Hg2SiTe4 (space group I-4), Ga substituting for Si, 1 in 5
functional: MACE-MPA-0 (machine-learned potential)
substitutional energy: -0.70 eV

delta′-SrSiO3 (space group P21/c), H substituting for O (site 3 of 6), 1 in 24
functional: HSE
substitutional energy: 6.87 eV

Rb6HgS4 (space group P63mc), N substituting for S (8-fold site), 1 in 16
functional: r2SCAN+rVV10
remark: doubtful: it includes the strain energy of another functional's geometry
substitutional energy: 4.90 eV

ZrP$_2$O$_7$ (zirconium(IV) pyrophosphate) (space group No. 58), arsenic incorporated on the phosphorus sublattice, 1 of 8 replaced
functional: HSE
remark: doubtful: two programs disagree under PBEsol
substitutional energy: 4.08 eV